Simulation summary

Calculations on FeNbTe4 (space group Pm, no. 6) with SevenNet-0 (machine-learned potential) (remark: doubtful: it includes the strain energy of another functional's geometry) yield a ΔEf of -0.30 eV/atom. With DFT (PBEsol), we obtain for AuBiPI (space group R3m, no. 160) a ΔEf of -0.10 eV/atom. With DFT (PBE), we obtain for monoclinic Lu2O3 a ΔEf of -3.48 eV/atom. In the lab, Lu2O3 (cubic, Ia-3) shows a formation enthalpy of -1878.2 kJ/mol (298 K). Calculations on Ru2Pt (space group R32, no. 155) with vdW-DF yield a ΔEf of 0.07 eV/atom. Calculations on MnFeGe4 (space group I422, no. 97) with DFT (PBE) (remark: doubtful: it includes the strain energy of another functional's geometry) yield a ΔEf of -0.06 eV/atom. Calculations on PbSiN2 (space group P3m1, no. 156) with PBE+D3(BJ) yield a ΔEf of -0.16 eV/atom. With DFT (PBEsol), we obtain for Sr2AlTaS6 (space group C2/m, no. 12) a ΔEf of -1.42 eV/atom. Calculations on Hf2SiNb2N5 (space group Immm, no. 71) with DFT (PBE) yield a ΔEf of -1.04 eV/atom. Calculations on Ru2Ir2Cu3Al7 (space group P4mm, no. 99) with DFT (PBE) yield a ΔEf of -0.57 eV/atom. Calculations on Co6PdNi (space group Pm, no. 6) with DFT (PBEsol) yield a ΔEf of 0.06 eV/atom. Calculations on Li2Cu2MoS4 (space group I-42m, no. 121) with DFT (PBEsol) (remark: doubtful: it includes the strain energy of another functional's geometry) yield a ΔEf of -0.52 eV/atom. Calculations on BaCuGaP2 (space group I-4m2) with DFT (PBE) (remark: doubtful: it includes the strain energy of another functional's geometry) yield a ΔEf of -0.57 eV/atom. With rev-vdW-DF2, we obtain for AgInTe2 (space group R3m) a ΔEf of -0.04 eV/atom. Experiment gives AgInTe2 (I-42d) a formation enthalpy of -123 kJ/mol. Calculations on TaWCo3Cu (space group R3m, no. 160) with r2SCAN meta-GGA (remark: doubtful: it includes the strain energy of another functional's geometry) yield a ΔEf of 0.17 eV/atom. With vdW-DF, we obtain for Pb2SeTe (space group R-3m, no. 166) a ΔEf of -0.57 eV/atom. With LAK, we obtain for NbMnGe (space group P-62m, no. 189) (remark: doubtful: it includes the strain energy of another functional's geometry) a ΔEf of -0.22 eV/atom. With r2SCAN meta-GGA, we obtain for AuCu5Sn6 (space group P-3m1, no. 164) a ΔEf of -0.02 eV/atom. With DFT (PBE), we obtain for Y2FeAlO6 (space group P4/mmm, no. 123) a ΔEf of -2.68 eV/atom. With SCAN, we obtain for SrAu2As2 (space group P4/nmm, no. 129) (remark: doubtful: it includes the strain energy of another functional's geometry) a ΔEf of -0.66 eV/atom. With DFT (PBE), we obtain for ZnPb4SSe4 (space group I4mm, no. 107) a ΔEf of -0.49 eV/atom. Calculations on ZrNF (space group F-43m, no. 216) with PET-MAD-S 1.6 (machine-learned potential) yield a ΔEf of -2.62 eV/atom. With DFT (PBE), we obtain for BaSrHfSnO6 (space group P42/m, no. 84) a ΔEf of -2.81 eV/atom. Calculations on NiSe (space group F-43m) with DFT-LDA (remark: doubtful: it includes the strain energy of another functional's geometry) yield a ΔEf of -0.18 eV/atom. Experiment gives NiSe (phase not stated) a formation enthalpy of -14.1 kcal/mol, or -0.306 eV/atom (298 K). Calculations on HfTiCN (space group R3m, no. 160) with DFT-LDA yield a ΔEf of -1.59 eV/atom. With SCAN, we obtain for ZrGeO4 (space group P4/nbm, no. 125) (remark: doubtful: it includes the strain energy of another functional's geometry) a ΔEf of -2.82 eV/atom. Calculations on AuInSn2 (space group P-3m1) with PET-OMat-S (machine-learned potential) yield a ΔEf of -0.07 eV/atom. Calculations on CdZn4STe4 (space group Imm2) with DFT (PBEsol) yield a ΔEf of -0.33 eV/atom. With PBE+U, we obtain for Eu2AgAl6Si4 (space group R-3m, no. 166) a ΔEf of -0.24 eV/atom. Calculations on Cu2CdSnO4 (space group P-31m, no. 162) with DFT (PBEsol) yield a ΔEf of -1.01 eV/atom. With DFT (PBE), we obtain for Ag2PbGeSe4 (space group I-4) a ΔEf of -0.24 eV/atom. Calculations on CrFeZnAl (space group P4mm) with PBE+rVV10L yield a ΔEf of 0.04 eV/atom. Calculations on Al4Ga3As7 (space group R3m, no. 160) with DFT (PBE) yield a ΔEf of -0.43 eV/atom.